DFT results

Compound  Symmetry  Functional  Result
Mn5Nb(PO4)6  P1, triclinic  r²SCAN+U shifted to the HSE06 gap  n at 589 nm along the indicatrix axis 49° from the crystallographic c axis 1.80; index of refraction at 589 nm along another principal axis inclined at 49° to c 1.86; refractive index for 589 nm light polarised at an angle of 28° to the a-axis 1.90
La2Pt4CuGa3  P-4m2, tetragonal  r2SCAN  Pt–Ga nearest-neighbor distance 2.52 Å; Pt–Cu nearest-neighbor distance 2.57 Å; La–Pt nearest-neighbor distance 3.17 Å
MgMnRu2C  P4/mmm, tetragonal  r2SCAN  Mn–C nearest-neighbor distance 1.96 Å; Ru–C nearest-neighbor distance 2.04 Å; Mg–Ru nearest-neighbor distance 2.82 Å
AcScWO6  P-31c  r2SCAN  3d-projected electron count per Sc site in the occupied bands 1.2; normalized first moment of the occupied Sc 3d projected density of states about the VBM -2.44 eV; 6d-projected electron count per Ac site in the occupied bands 0.9; normalized first moment of the occupied Ac 6d projected density of states about the VBM -2.63 eV; 5f-projected electron count per Ac site in the occupied bands 0.4; normalized first moment of the occupied Ac 5f projected density of states about the VBM -1.91 eV
NiPdPtZn  I-4m2  r2SCAN  imaginary part of the interband dielectric function at 0.5 eV 53; imaginary part of the interband dielectric function at 0.75 eV 30; imaginary part of the interband dielectric function at 1 eV 35; imaginary part of the interband dielectric function at 1.25 eV 29; imaginary part of the interband dielectric function at 1.5 eV 25; imaginary part of the interband dielectric function at 2 eV 27
Fe6Ga  R-3m, rhombohedral  r2SCAN  d ln M/d ln V 0.56; bulk modulus −V(∂P/∂V) 174 GPa
LaZrTaIr2  I-4m2, tetragonal  r2SCAN  ε_1 at 633 nm 2.4; Im(ε) at 633 nm 22
Na4CoPoO6  P2/c  r²SCAN+U  average Na Bader charge 0.87 e; average Co Bader charge 1.37 e; average Po Bader charge 2.88 e; average O Bader charge -1.29 e